First-principles data

At the mBJ level, AlB2N2P [Cm] shows an electron effective mass of 0.61 electron masses.
According to SCAN, GaInY2O6 [P-6m2] (+3% biaxial strain in the (0001) plane) has an electron effective mass of 0.40 electron masses.
According to PBEsol, Sr2HfPbO6 [Amm2] has an electron effective mass of 0.25 electron masses.
According to PBEsol, Zn2Al3InSe8 [C2] has an electron effective mass of 0.16 electron masses.
At the PBE level, CsO3Cl [Pmn2_1] (+1.5% biaxial strain in the (100) plane) shows an electron effective mass of 1.62 electron masses.
At the GLLB-SC level, TeMoO6 [P4/mbm] (at 5 GPa) (remark: doubtful) shows an electron effective mass of 0.31 electron masses.
According to revPBE, ScCu2InO4 [P2/m] (+1% biaxial strain in the (001) plane, other dimensions held) has an electron effective mass of 0.63 electron masses.
At the LDA level, Hf2CaO5 [Cmcm] (+1.5% biaxial strain in the (001) plane) shows an electron effective mass of 1.67 electron masses.
At the r²SCAN level, LaZrNO2 [Pmma] shows an electron effective mass of 0.55 electron masses.
At the r²SCAN+D3(BJ) level, rhombohedral perovskite cesium germanium bromide (+2.25% shear strain between [0001] and [11-20]) shows an electron effective mass of 0.13 electron masses.
According to PBEsol, beta-NaS [P63/mmc] (+3% biaxial strain in the (0001) plane) has an electron effective mass of 0.62 electron masses.
At the revPBE level, Al2LuYO6 [P-3m1] shows an electron effective mass of 0.39 electron masses.
According to PBE, GaScYN3 [P3m1] has an electron effective mass of 0.35 electron masses.
According to PBE, AlGa3O6 [Cm] has an electron effective mass of 0.27 electron masses.
According to PBE, Mo3WS6Se2 [Cm] (remark: doubtful) has an electron effective mass of 0.60 electron masses.
According to optB88-vdW, Nb2YLaO8 [C2] (remark: doubtful) has an electron effective mass of 1.42 electron masses.
At the PW91 level, PtK2C2 [P-3m1] shows an electron effective mass of 0.27 electron masses.
At the rev-vdW-DF2 level, hexagonal boron nitride (-4.5% biaxial strain in the (0001) plane) shows an electron effective mass of 0.53 electron masses.
At the PBEsol level, Al2In4P3As3 [Pmm2] shows an electron effective mass of 0.06 electron masses.
According to PBE, AgNaH2O2 [P2_12_12] (+1% uniaxial strain along [100]) has an electron effective mass of 1.67 electron masses.
At the PBEsol level, a sheet of PtSe2 (on the lattice of HfSe2) shows an electron effective mass of 0.27 electron masses.
At the SCAN level, thallium hexafluorosilicate [Fm-3m] shows an electron effective mass of 0.55 electron masses.
According to vdW-DF-cx, Mo3WO12 [Pm] (-0.75% uniaxial strain along [100]) has an electron effective mass of 0.83 electron masses.
According to r²SCAN, SnZn2SiO6 [P2_1/c] has an electron effective mass of 0.27 electron masses.
At the PBE+D4 level, CaK2C2O6 [R-3m] (-1.5% biaxial strain in the (0001) plane) shows an electron effective mass of 0.88 electron masses.
According to AM05, HfSnS4 [P-3m1] has an electron effective mass of 0.44 electron masses.
At the r²SCAN level, ZnCdMgSe3 [P3m1] (on the lattice of MgCdZnS3) shows an electron effective mass of 0.16 electron masses.
At the LDA level, ScIn2GaO6 [R3] (+2% biaxial strain in the (0001) plane, other dimensions held) shows an electron effective mass of 0.26 electron masses.
At the PBE level, GeSi2O6 [C222] (-0.8% uniaxial strain along [001]) (remark: doubtful: the differences between the cells may be largely numerical noise or rounding) shows an electron effective mass of 0.54 electron masses.
According to PW91, zincblende gallium arsenide [F-43m] (-1% biaxial strain in the (110) plane) has an electron effective mass of 0.03 electron masses. In experiments on unstrained GaAs (cubic, F-43m), the electron mass is 0.067 m_e (300 K).
According to PBE, MoW2O9 [Cmmm] (-1% biaxial strain in the (001) plane) (remark: doubtful: the gap is so narrow that the bands may be inverted) has an electron effective mass of 0.23 electron masses.
At the r²SCAN level, cubic BAs [F-43m] shows an electron effective mass of 0.29 electron masses.